Computed values

- Ti5Zn2Ga5 (C2/m): DFT-r2SCAN average DOS within approximately ±0.4 eV of the Fermi level 0.543 states/eV per atom
- cubic InPtZr6 (Pm-3), Zr-site W (WZr), substitution level 1/24: r2SCAN+rVV10 average DOS within approximately ±0.4 eV of the Fermi level 0.890 states/eV per atom